DFT results

| crystal | space group | case | method | remark | result |
|---|---|---|---|---|---|
| SiCl₄ adsorbate on dimerized Si₀.₅Ge₀.₅(100), 2×1 reconstruction, every dimer atom carrying exactly one Cl | - | intact molecule, surface coverage 0.82 nm^-2 | HSE06-D3//r2SCAN+rVV10 | not checked against measurements; one random arrangement of the alloy | ΔE_ads (negative means binding) -0.36 eV |
| cleavage of the Si–Si bond in the Si cluster model Si(SiH₃)₂(OH)-SiH₃ by aqueous H₂F₃⁻ | - | microsolvated by 3 extra waters, 1 mol/L etchant, associative route | ωB97M-V/C-PCM//B3LYP-D4 | this method missed its lab check; in ωB97M-V/SMD it lies below a neighboring minimum, so is no barrier from that side | Gibbs energy ΔG at 25 °C of the third TS referenced to the separated reactants (Si–F bond formation accompanied by 5 hydrogen transfers) 73.7 kJ/mol |
| Pca2₁ Hf₀.₅Zr₀.₅O₂ with 6.25% Al on cation sites, compensated by vacancies on 1.56% of O sites | - | (001) film, -3% biaxial strain, Hf₁₅Zr₁₅Al₂O₆₃ SQS cell, homogeneous polarization switching with polar and spacer layers interchanged | r2SCAN+rVV10 | - | mean anion displacement relative to the cations 0.514 Å; effective charge of an anion over its travel -2.07 e |
| β-gallium(III) oxide | - | gallium vacancy, Ga site surrounded by 4 O atoms averaging 1.84 Å away, m_tot(q = -2) = 1 μB, m_tot(q = -3) = 0 μB, q = -3 not in its ground-state configuration | HISS | one charge is never the lowest (negative U); an unsure charge correction; the host also self-traps holes; such values missed their lab check | vertical luminescence energy for valence-band hole capture, initial defect charge -3 1.65 eV; Franck-Condon photoionization energy for hole release from charge -2 4.48 eV |
| the gas-phase dissociative ionization e⁻ + B(iPr)Cl2 → B(iPr)Cl⁺ + Cl + 2 e⁻ | - | - | ωB97M-V//ωB97X-D3(BJ) | not checked against measurements | thermochemical threshold at 0 K 11.64 eV |
| SnO2 (P42/mnm) with Se on 2.08% of the O sites (1.1×10²¹ cm⁻³) | - | periodic array of neutral dopants, at the undoped r2SCAN lattice, site symmetry m, no spin-orbit coupling | DFT-r2SCAN | not checked against measurements; another form is close in energy, and other methods may prefer it | rms electron–defect scattering matrix element of the dopant multiplied by supercell volume Ω, for q = 0.65 Å⁻¹ at 1.50 eV from the conduction band edge 41 eV Å³ |
| gaseous AsHEt | - | name: ethylhydridoarsenic | binary-encounter-Bethe (BEB) theory on Hartree-Fock orbitals with an ωB97M-V threshold | not checked against measurements | total ionization cross section at an incident electron energy of 70 eV 10.0 Å²; total ionization cross section at an incident electron energy of 100 eV 9.48 Å²; total ionization cross section at an incident electron energy of 200 eV 7.19 Å²; total ionization cross section at an incident electron energy of 500 eV 4.08 Å²; total ionization cross section at an incident electron energy of 1000 eV 2.44 Å² |
| ferroelectric LN | - | copper in an interstitial position, chemical potentials referenced to the elemental phases | DFT-HSE06 | a lower state may be missing; the guest may have taken a host atom's site; not checked against measurements | defect formation energy of the 0 charge state for EF at the valence band edge 2.96 eV |
| one Mn atom on free-standing graphene with a 21.8° tilt boundary of pentagons and heptagons | - | at the transition state for passing through | r2SCAN+rVV10 | the spin state depends on the k-mesh | Mn magnetic moment (Hirshfeld) 3.13 μ_B; net magnetic moment (spin) 3.14 μ_B |
| PtAl2 | Fm-3m | interstitial O, most stable site, O next to 2 Al and 1 Pt, O taken from H2O with release of H2 | RPBE on rescaled r2SCAN geometries | not checked against measurements; a lower, broken-up form of the interstitial isn't counted | solution energy without ZPE correction 1.11 eV; energy of solution corrected for zero-point vibrations using r2SCAN frequencies 0.89 eV |
| reaction of adsorbed N₂H₄ with adsorbed Cl to produce adsorbed NH₂NH and HCl on the Mo/N-terminated (001) surface of β-Mo₂N | - | - | harmonic transition-state theory on RPBE//rev-vdW-DF2 | no saddle, and the path may rise further | log10 kb (s⁻¹ per site, unit coverages) at 300 °C 12.4 |
| amorphous In-Ga oxide (In:Ga = 3:1) | - | O atom (bonded to 3 In and 1 Ga at 2.02 to 2.30 Å), defect-free, quenched sample 3 | r2SCAN with semicore states | such values missed their lab check; a learned potential made the glass | ¹⁷O QCC (C_Q) 1.88 MHz |
| reaction of Al(CH₃)₃ with HCOOH to form Al(HCOO)(CH₃)₂ and CH₄ in the gas phase | - | - | ωB97M-V//ωB97X-D3(BJ) | this method missed its lab check on activation energies | singlet TS enthalpy relative to isolated reactants (T = 298 K) -75.8 kJ/mol |
| Pca2₁ ZrO₂ with 6.25% B on cation sites, compensated by vacancies on 1.56% of O sites | - | zero external stress, one Zr₃₀B₂O₆₃ SQS supercell, one domain, index 1 for the long axis and 3 for the polar axis, pointing along P relative to fluorite | r2SCAN+rVV10 | not checked against measurements | piezoelectric modulus e33 -0.68 C/m²; piezoelectric modulus e31 -0.98 C/m²; piezoelectric modulus e32 -1.39 C/m²; piezoelectric modulus e15 -0.15 C/m²; piezoelectric modulus e24 0.65 C/m² |
| HBr adsorbed on the clean Ni(111) surface | - | coverage 1.20 per nm², reacted: split into Br (on Ni) and H (on Ni), 1 Br-H bond opened | RPBE | the same calculation in r2SCAN+rVV10 missed its lab check; other products may be lower | reactive adsorption energy relative to the gas-phase molecule (negative = exothermic) -1.58 eV |
| bare W(110) | - | surface W atom (bonded to H and 10 W, and to Si of the adsorbate; level with the adsorbate-free surface's top heavy atom) beside reacted SiH2I2 (split into SiH2 (on W) and 2 × I (on W)), coverage 0.88 per nm² | PBEsol ΔSCF on r2SCAN+rVV10 geometries | its lab check passed, but had no case like this; other products may be lower | EB(W 4f7/2) (EF = 0, calibrated to one experimental line) 31.09 eV; EB(W 4f7/2) − EB(substrate W 4f7/2) -0.30 eV |
| hydroxylated monoclinic ZrO2(-111), with 4.5 bridging OH per nm² | - | N atom (in C12H33HfN4; bonded to H, 2 C and Hf; donating an H bond to O) of reacted Hf(NEtMe)4 (turned into C12H33HfN4 (with H from the slab, on O and Zr)), coverage 0.75 per nm² | r2SCAN ΔSCF on r2SCAN+rVV10 geometries | its lab check passed, but had no case like this; other products may be lower | BE(N 1s) relative to E_vac of the surface prior to adsorption (single-line experimental calibration) 403.85 eV |
| a-WO₃ with 4.1 OH/nm² (W native oxide model) | - | reaction [C5H13O2Si]* + Ru(tmm)(CO)3 → [C5H13O2Si]Ru(tmm)(CO)2* + CO (Ru(tmm)(CO)3 = tricarbonyl(trimethylenemethane)ruthenium) at a full inhibitor layer of trimethoxy(propyl)silane (bound by Si(nPr)(OMe)3 + H* → SiC5H13O2* + CH4O; 2.0 per nm²), cell footprint 1.46 nm², gas pressure set to 10 Pa | transition-state theory on HSE06-D3(BJ)//r2SCAN+rVV10 | not checked against measurements; an unconfirmed saddle; one patch of a glass that a learned potential made; with estimated vibrations | lg(r_net / s⁻¹) per site, competing pathways excluded, T = 150 °C -18.7; lg(r_net / s⁻¹) per site, competing pathways excluded, T = 250 °C -15.3; lg(r_net / s⁻¹) per site, competing pathways excluded, T = 350 °C -12.9 |
| the gas-phase reaction Bi(tBu)3 → BiH(tBu)2 + Me2C=CH2 | - | - | ωB97M-V//PBE0-D3(BJ) | not checked against measurements | ΔrH(298 K) 71.7 kJ/mol; reaction Gibbs energy, ΔrG, at T = 298 K and p = 1 bar 12 kJ/mol; reaction Gibbs energy, ΔrG, at T = 500 K and p = 1 bar -29 kJ/mol; reaction Gibbs energy, ΔrG, at T = 700 K and p = 1 bar -69 kJ/mol |
| α-cristobalite SiO₂(101) surface with 4.9 Cl atoms per nm² | - | inhibitor layer of aniline (bound by aniline + Cl* → C6H6N* + HCl), supercell area of 1.63 nm² | ωB97M-V//r2SCAN+rVV10 | r2SCAN+rVV10 missed its lab check on layers' densities and losses; this layer may not form | saturation density of molecules, until sites are exhausted or further molecules bind over 0.5 eV more weakly than the first 4.9 molecules per nm² |
| Au₂Nb | P6/mmm, hexagonal | - | PBEsol + Boltzmann transport with electron-phonon scattering | the same calculation in r2SCAN missed its lab check on Hall coefficients for a constant mean free path; the lattice has imaginary phonons at 295 K in one or more functionals; so anisotropic that a polycrystal's value can lie far from the mean; the phonons aren't converged | initial slope dρ_H/dB of the ordinary Hall resistivity for B ∥ a at 295 K (negative if electron-like) 0.976 ×10⁻¹⁰ m³/C; ordinary part of the weak-field Hall coefficient at 295 K for H//c (RH < 0 if electron-like) 15.8 ×10⁻¹⁰ m³/C; direction-averaged ordinary low-field Hall coefficient RH at 295 K (negative for electrons) 5.91 ×10⁻¹⁰ m³/C; phonon-limited μH at 295 K (from directional averages) 37 cm²/Vs |
| molybdenum | Im3̄m, cubic | nitrogen in an interstitial position, most favorable position, N 6-fold coordinated by Mo, with respect to N in gaseous N₂ | r2SCAN+rVV10 on rescaled r2SCAN geometries | the same calculation in r2SCAN missed its lab check on heats of solution | solution energy without ZPE correction 0.47 eV; energy of solution corrected for zero-point vibrations using r2SCAN frequencies 0.49 eV |
| an isolated pair of neutral H and Si atoms | - | lowest electronic state found, relative to the separate atoms | scalar-relativistic LDA | not checked against measurements | interaction potential at an internuclear distance of 1.2 Å -2.083 eV |
| perovskite SrZrO₃:Ba (4 Ba_Sr per 8 f.u.) | - | one quasi-random cell, stress-free, space group Pmm2, pseudocubic axes a ≤ b ≤ c, single domain at 0 K and fixed strain | r2SCAN+rVV10 with PBEsol's Born charges and ε∞ | not checked against measurements | secant permittivity along a between ±1 MV/cm 50.5; change in a-axis polarization from 0 to 1 MV/cm 4.39 μC cm⁻²; energy-storage density W at E = 1 MV/cm (E ∥ a) 2.18 J/cm³ |